Computed values

According to r2SCAN, ZrNiAl in P-62m, hexagonal has a field gradient Vzz (Zr) of 3.51 ×10²¹ V/m², a field gradient's asymmetry (Zr) of 0.38, a quadrupole coupling size (Zr) of 14.9 MHz, a highest NQR line (Zr) of 4.36 MHz, a field gradient Vzz (Al) of 0.79 ×10²¹ V/m² and a field gradient's asymmetry (Al) of 0.36.
According to r2SCAN, VFe2Zn in P4/mmm, tetragonal has a field gradient Vzz (V) of 2.13 ×10²¹ V/m², a field gradient's asymmetry (V) of 0.00, a quadrupole coupling size (V) of 2.68 MHz, a highest NQR line (V) of 0.575 MHz, a field gradient Vzz (Fe) of -0.04 ×10²¹ V/m² and a field gradient's asymmetry (Fe) of 0.00.